According to AM05, Cs$_2$Pb$_2$I$_5$Br (Amm2) has an effective mass of electrons of 0.18 m_0.

At the r²SCAN level, Be$_2$SnGeP$_2$As$_2$ (C2) shows an effective mass of electrons of 0.33 m_0.

According to r²SCAN, Ag$_2$B$_2$Se$_3$S (P1) has an effective mass of electrons of 0.65 m_0.

According to LDA, Al5P3As2 (R3m) has an effective mass of electrons of 0.32 m_0.

According to HISS, CoZn3Te4 (P-42m) (remark: doubtful) has an effective mass of electrons of 1.66 m_0.

According to r²SCAN, AlGaSe$_5$ (I$\bar{4}$) (remark: doubtful) has an effective mass of electrons of 0.64 m_0.

At the r²SCAN+D3(BJ)-ATM level, SrYInSnO$_6$ (R3) shows an effective mass of electrons of 0.35 m_0.

At the N12 level, BiRhF$_6$ (R$\bar{3}$) shows an effective mass of electrons of 1.12 m_0.

According to LDA, BaHfAs$_2$O$_8$ (C2/m) (remark: doubtful) has an effective mass of electrons of 0.88 m_0.

According to SCAN+rVV10, MgGe$_2$I$_6$ (C2/m) has an effective mass of electrons of 0.48 m_0.

At the GGA-PBEsol level, InGa$_5$P$_6$ (Pmm2) (remark: doubtful) shows an effective mass of electrons of 0.19 m_0.

According to GGA-PBEsol, K6Au2IBr3 (C2) has an effective mass of electrons of 0.88 m_0.